First-principles data

[HISS] half-Heusler ErNiBi [F-43m]: maximum local spin moment = 3.020 μB
[PET-OMat-S (machine-learned potential)] Ti3NbSi2 [Cmcm]: polycrystalline transverse sound velocity = 4.255 km/s, elastic Debye temperature θD = 559.9 K
[HSE06@PBE] LaInAl₂O₆ [No. 155]: calculated band-gap energy = 3.41 eV
[MS-PBEl] BaSrIn₂P₂ [No. 164], cell parameters taken from BaSrAg₂P₂: density of states N(E) averaged over approximately EF ± 0.2 eV = 0.189 states/eV per atom
[hybrid DFT (HSE06)] MgSnF₆ [No. 123], P4/mmm atomic arrangement with 33% mixed pairs (remark: doubtful: it includes the strain energy of another functional's geometry): ΔE relative to the Fm3̄m configuration = 277.7 meV atom⁻¹
[DFT-PBEsol] AlB₂P₂Sb [No. 156]: ΔHf = 0.01 eV atom⁻¹
[DFT (LDA)] Mo₂VSe₂Te₄ [No. 156]: maximum local spin moment = 0.757 μB
[rSCAN] B11 TiAu, biaxially strained by +1% in the (001) plane: density of states N(E) averaged over approximately EF ± 0.2 eV = 0.510 states/eV per atom, mean magnitude of the group velocity on the Fermi surface = 4.091 10⁵ m/s, strain energy = 1.773 meV atom⁻¹, half-trace of the in-plane stress tensor (compression negative) = 1.806 GPa
[DFT-PBEsol] hcp Ni [No. 194], biaxially strained by -2% in the (101̄0) plane: c = 3.940 Å, density ρ = 9.581 g/cm3, avg. NN distance rNN = 2.395 Å, shortest bond length from Ni to its first coordination sphere = 2.395 Å, maximum distance from Ni to its first-shell neighbors = 2.467 Å, strain perpendicular to the (101̄0) plane = 1.915 %; vs measured: unstrained Ni (hcp, P63/mmc): a = 2.495, c = 4.048 Å (298 K); unstrained Ni (α): density = 8.9 g/cm³ (293 K)
[DFT-PBEsol] Cd₃ZnSTe₃ [No. 160]: ΔHf = -0.41 eV atom⁻¹
[PET-OMat-S (machine-learned potential)] Chevrel-phase Mo₆AgSe₈: volume = 21.2 A^3/atom
[hybrid DFT (HSE06)] HfMo3Se2Te6 [P3m1], +2.4% uniaxial strain along [0001]: calculated band-gap energy = 0.00 eV
[GW (G0W0 from PBEsol)] CuInHf₂O₆ [No. 146]: calculated band-gap energy = 2.33 eV
[rev-vdW-DF2] Ge₃S₄Te₂ [No. 164]: density of states N(E) averaged over approximately EF ± 0.2 eV = 0.433 states/eV per atom
[LAK] NbPt [No. 51], applied [010]–[001] shear of +2.4%: density of states N(E) averaged over approximately EF ± 0.2 eV = 0.822 states/eV per atom, mean magnitude of the group velocity on the Fermi surface = 4.207 10⁵ m/s
[hybrid DFT (HSE06)] ZnO [No. 87]: calculated minimum direct energy gap = 2.772 eV; vs measured: ZnO (wurtzite, P63mc): band gap = 3.37 eV